DFT results

Q: What does r²SCAN+U give for Na9U3Si4O20F2 (space group P2/m)?
A: The stiffness coefficient c44 is 25.3 GPa, the stiffness coefficient c55 is 30.9 GPa, the stiffness coefficient c66 is 38.7 GPa, the stiffness coefficient c15 is -2.6 GPa, the stiffness coefficient c25 is 1.5 GPa and the stiffness coefficient c35 is -0.4 GPa.

Q: What does DFT-r2SCAN give for CuNi5Ge3 (space group P6_3/mcm, hexagonal)?
A: The average QTAIM atomic volume of Ni is 11.0 Å³, the average QTAIM atomic volume of Cu is 10.7 Å³ and the average QTAIM atomic volume of Ge is 13.2 Å³.

Q: What does DFT-r2SCAN give for Tb2O2S (space group P-3m1, trigonal)?
A: The magnitude of the S quadrupole coupling constant is 2.59 MHz and the max. NQR freq. (S) is 1.30 MHz.

Task: estimate the r²SCAN+rVV10 result for Ba2CeGaS5 (space group Cmc21).
Answer: ΔEf -2.03 eV/atom